We ran PET-OMAD-S (machine-learned potential) on SrLaAg2Ga2 (P-3m1) (-1.2% [11-20] uniaxial strain) (remark: doubtful: it relaxed to a cell whose proportions differ from the given one's by over 8%) and found that its elastic strain energy is 0.814 meV/atom and its stress along the uniaxial loading direction (positive for tension) is -0.870 GPa. When ordered BeSn0.5Si0.5As2 (I-4) (-1.6% biaxial strain parallel to (110)) is calculated with DFT-PBEsol, the elastic strain energy is 5.456 meV/atom and the mean in-plane stress σ_∥ (positive = tensile) is -2.738 GPa. When Na2LiTlI4 (Cmmm) (-1% biaxial strain parallel to (010)) is calculated with DFT (LDA), the elastic strain energy is 1.023 meV/atom and the mean in-plane stress σ_∥ (positive = tensile) is -0.549 GPa. We ran LAK on NaLaRuH6 (F-43m) (shear strain of +4.5% between the [001] and [110] directions) and found that its elastic strain energy is 2.398 meV/atom and its shearing stress (τ) is 1.528 GPa. We ran PET-OMAD-S (machine-learned potential) on HfO2 (P42/nmc) (-3% biaxial strain in the (110) plane) and found that its elastic strain energy is 28.23 meV/atom and its mean in-plane stress σ_∥ (positive = tensile) is -15.23 GPa. We ran DFT-PBEsol on chalcopyrite AgInS2 (I-42d) (-1% uniaxial strain along [100]) and found that its elastic strain energy is 0.196 meV/atom and its stress along the uniaxial loading direction (positive for tension) is -0.259 GPa. We ran PET-MAD-S 1.6+D3(BJ) (machine-learned potential) on CdSiN2 (I-42d) (-2.4% biaxial strain in the (001) plane) and found that its elastic strain energy is 10.31 meV/atom and its mean in-plane stress σ_∥ (positive = tensile) is -5.950 GPa. When rhombohedral antimony (shear strain of +1.12% between the [1-100] and [0001] directions) is calculated with PET-OMAD-S (machine-learned potential), the elastic strain energy is 0.374 meV/atom and the shearing stress (τ) is 0.348 GPa. When HgZn3Se2Te2 (P3m1) (+1.5% uniaxial strain along [11-20]) is calculated with Stillinger-Weber (force field), the elastic strain energy is 1.194 meV/atom and the stress along the uniaxial loading direction (positive for tension) is 0.946 GPa. We ran SevenNet-l3i5 (machine-learned potential) on RbHS (Cmcm) (-1% biaxial strain in the (001) plane) and found that its elastic strain energy is 0.393 meV/atom and its mean in-plane stress σ_∥ (positive = tensile) is -0.228 GPa. We ran DFT (LDA) on orthorhombic magnesium silicon nitride (Pna2_1) (+2.25% biaxial strain parallel to (100)) and found that its elastic strain energy is 11.12 meV/atom and its mean in-plane stress σ_∥ (positive = tensile) is 7.861 GPa. We ran MS-PBEl on CuBS2 (I-42d) (+2% biaxial strain parallel to (110)) and found that its elastic strain energy is 7.885 meV/atom and its mean in-plane stress σ_∥ (positive = tensile) is 4.723 GPa. When molybdenum ditelluride (MoTe2) (P-6m2) (under biaxial strain of +3% in the (0001) plane, other dimensions fixed) is calculated with rev-vdW-DF2, the elastic strain energy is 20.20 meV/atom and the mean in-plane stress σ_∥ (positive = tensile) is 3.667 GPa. When chalcopyrite copper aluminum ditelluride (-3% biaxial strain parallel to (100)) is calculated with MACE-MPA-0+D3(BJ) (machine-learned potential), the elastic strain energy is 10.30 meV/atom and the mean in-plane stress σ_∥ (positive = tensile) is -2.070 GPa. We ran DFT-r2SCAN on Sr4HfPbO8 (P2/m) (shear strain of +4.5% between the [001] and [010] directions) and found that its elastic strain energy is 6.158 meV/atom and its shearing stress (τ) is 2.875 GPa. We ran DFT-PBEsol on BaHBrCl (Pm) (under biaxial strain of +1% in the (001) plane, other dimensions fixed) and found that its elastic strain energy is 1.078 meV/atom and its mean in-plane stress σ_∥ (positive = tensile) is 0.660 GPa. When AgAuS (P21/m) (+1% biaxial strain in the (100) plane) is calculated with r²SCAN+rVV10, the elastic strain energy is 0.876 meV/atom and the mean in-plane stress σ_∥ (positive = tensile) is 0.638 GPa. When ordered MgS0.5Te0.5 (R3m) (+1.5% biaxial strain parallel to (0001)) is calculated with AM05, the elastic strain energy is 3.018 meV/atom and the mean in-plane stress σ_∥ (positive = tensile) is 1.107 GPa. When ordered AlP0.5Sb0.5 (Pmc2_1) (+1.2% [001] uniaxial strain) is calculated with DFT-PBEsol, the elastic strain energy is 1.339 meV/atom and the stress along the uniaxial loading direction (positive for tension) is 1.465 GPa. When In4SnO8 (C2/m) (-2.4% uniaxial strain along [001], other dimensions held) is calculated with MACE-MPA-0 (machine-learned potential), the elastic strain energy is 4.974 meV/atom and the stress along the uniaxial loading direction (positive for tension) is -4.417 GPa. We ran DFT-r2SCAN on ordered In0.75Ga0.25As0.75Sb0.25 (Pm) (+1.5% [001] uniaxial strain, lateral dimensions fixed) and found that its elastic strain energy is 2.020 meV/atom and its stress along the uniaxial loading direction (positive for tension) is 1.490 GPa. When AlBN2 (Cm) (-0.75% biaxial strain parallel to (001)) is calculated with r²SCAN+rVV10, the elastic strain energy is 1.955 meV/atom and the mean in-plane stress σ_∥ (positive = tensile) is -4.313 GPa. We ran DFT-HSE06 on ordered Si0.5Ge0.125Sn0.375 (Pmm2) (under biaxial strain of +1.6% in the (010) plane, other dimensions fixed) and found that its elastic strain energy is 6.853 meV/atom and its mean in-plane stress σ_∥ (positive = tensile) is 2.590 GPa. When LaIr2B2N (I4/mmm) (-0.8% [001] uniaxial strain) is calculated with SevenNet-0 (machine-learned potential), the elastic strain energy is 0.514 meV/atom and the stress along the uniaxial loading direction (positive for tension) is -1.566 GPa. We ran r²SCAN+rVV10 on Pb2Sn2HgS5 (Cm) (+1.5% biaxial strain in the (010) plane) and found that its elastic strain energy is 3.402 meV/atom and its mean in-plane stress σ_∥ (positive = tensile) is 1.393 GPa. When antiperovskite Sr3SnO (under biaxial strain of +2.4% in the (001) plane, other dimensions fixed) is calculated with DFT-HSE06, the elastic strain energy is 11.08 meV/atom and the mean in-plane stress σ_∥ (positive = tensile) is 2.575 GPa. When wurtzite-stannite Ag2ZnSiS4 (+2% biaxial strain parallel to (001)) is calculated with PET-OMat-S (machine-learned potential), the elastic strain energy is 5.387 meV/atom and the mean in-plane stress σ_∥ (positive = tensile) is 1.973 GPa. We ran DFT-PBEsol on MgLa2SnO6 (R-3) (+2.4% [0001] uniaxial strain, lateral dimensions fixed) and found that its elastic strain energy is 5.068 meV/atom and its stress along the uniaxial loading direction (positive for tension) is 5.146 GPa. When ferroelectric LiNbO3 (R3c) (+0.5% biaxial strain in the (11-20) plane) is calculated with N12, the elastic strain energy is 0.138 meV/atom and the mean in-plane stress σ_∥ (positive = tensile) is 1.234 GPa. We ran r²SCAN+D3(BJ) on AgCuIn2Te4 (I-42m) (+2% biaxial strain parallel to (001)) and found that its elastic strain energy is 3.767 meV/atom and its mean in-plane stress σ_∥ (positive = tensile) is 0.938 GPa. When SrNbNO2 (I4cm) (-0.5% uniaxial strain along [110]) is calculated with r²SCAN+rVV10, the elastic strain energy is 0.266 meV/atom and the stress along the uniaxial loading direction (positive for tension) is -1.284 GPa. We ran PET-OMat-S (machine-learned potential) on Ti2NbV2Fe (C2/m) (under biaxial strain of -4.5% in the (100) plane, other dimensions fixed) and found that its elastic strain energy is 75.94 meV/atom and its mean in-plane stress σ_∥ (positive = tensile) is -19.62 GPa.